First-principles data

[PBE+D3(BJ)] beta-cristobalite SiO2 (No. 227), -1.2% [001] uniaxial strain (remark: doubtful): orientationally averaged effective hole mass (harmonic average) = 1.329 m_e
[rev-vdW-DF2] Sn3TiS4Se4 (P-3m1) (remark: doubtful: the gap is so narrow that the bands may be inverted): orientationally averaged effective hole mass (harmonic average) = 0.546 m_e
[DFT (LDA)] monoclinic Y3LaO6 (No. 8), +0.8% [001] uniaxial strain (remark: doubtful): orientationally averaged effective hole mass (harmonic average) = 1.007 m_e
[DFT (PBE)] zinc blende GaP (No. 216), biaxial ε∥ = -1.2%, (001) plane: orientationally averaged effective hole mass (harmonic average) = 0.204 m_e, strain energy per atom = 2.750 meV atom⁻¹, average in-plane stress (σxx + σyy)/2 (tensile > 0) = -1.674 GPa [experimental value: unstrained GaP (F-43m): hole mass 0.67 m_e (300 K)]
[DFT (LDA)] Si2GeO6 (C222), +2% biaxial strain in the (001) plane (remark: doubtful): orientationally averaged effective hole mass (harmonic average) = 2.688 m_e
[GLLB-SC] ScSbSeTe2, sheet, +2% biaxial strain in its plane: orientationally averaged effective hole mass (harmonic average) = 0.271 m_e
[DFT (PBE)] orthorhombic VTa3Se16I2 (No. 22) (remark: doubtful: the gap is so narrow that the bands may be inverted): orientationally averaged effective hole mass (harmonic average) = 0.284 m_e
[GLLB-SC] cubic GaIn3P4 (No. 215): orientationally averaged effective hole mass (harmonic average) = 0.208 m_e
[DFT (LDA)] trigonal AlGa5N6 (No. 157), under uniaxial strain of +2% in the [11-20] direction, other dimensions fixed: orientationally averaged effective hole mass (harmonic average) = 0.487 m_e
[DFT (r2SCAN)] AlTaO4 (C2/m), -0.75% uniaxial strain along [010]: orientationally averaged effective hole mass (harmonic average) = 2.640 m_e, strain energy per atom = 0.711 meV atom⁻¹, σ (uniaxial, tension positive) = -2.363 GPa
[DFT (LDA)] trigonal Pt2Sn2S7Se (No. 156), biaxial ε∥ = -1.5%, (0001) plane: orientationally averaged effective hole mass (harmonic average) = 0.773 m_e
[DFT (PBE)] W3MoS2Se6, ultrathin sheet, strained +2% along both in-plane axes (remark: doubtful): orientationally averaged effective hole mass (harmonic average) = 0.911 m_e